{"formula": "Sn₂TaZrSe₈", "sg": "P2/m, #10", "xc": "r²SCAN+D3(BJ)", "formation energy [eV atom⁻¹]": -0.8}
{"formula": "P₄N₃Cl₁₁", "sg": "R3, #146", "case": "Si substituting for N, 1 in 6", "xc": "PBEsol", "total magnetic moment per cell [μB]": 1, "largest local spin magnetic moment μ_spin [μB]": 0.276}
{"formula": "Al₃Mn₄Ta", "sg": "P4/mmm, #123", "xc": "PBEsol", "c13 [GPa]": 135.4, "c33 [GPa]": 259.4, "c44 [GPa]": 99.05, "largest local spin magnetic moment μ_spin [μB]": 1.997, "ν_VRH": 0.301, "longitudinal sound velocity vl (polycrystalline) [km s⁻¹]": 6.104}
{"formula": "TlAsS₂", "sg": "P-1, #2", "case": "nanosheet, 2 layers", "xc": "rev-vdW-DF2", "hole effective mass (harmonic mean over directions) [m_e]": 0.709}